{"formula": "Zr8Ni3Ge", "sg": "P422", "xc": "DFT-PBEsol", "lowest optical phonon at the zone centre (negative if imaginary) [cm⁻¹]": 76.66}